First-principles data

Formula & Symmetry & Functional & Average nearest-neighbor distance around Lu (CN = 7) [Å] \\
\hline
orthorhombic InScLuF$_7$ & No. 38 & r²SCAN & 2.168 \\